DFT results

With r2SCAN meta-GGA, we obtain for rhombohedral Y₃S₂ [#166] a shear modulus of 45.5 GPa, a Young's modulus of 114 GPa, a Poisson ratio of 0.25, a density of 4.55 g/cm³, a hydrostatic bulk modulus of 76.6 GPa and a universal anisotropy index of 0.75.